According to r2SCAN+U+rVV10, CoAgCsCl4 (space group P2_1/m, #11) has a field gradient Vzz (Cs) of -1.60 ×10²¹ V/m², a field gradient's asymmetry (Cs) of 0.44, a quadrupole coupling size (Cs) of 0.133 MHz, a highest NQR line (Cs) of 0.028 MHz, a field gradient Vzz (Ag) of -2.61 ×10²¹ V/m² and a field gradient's asymmetry (Ag) of 0.67.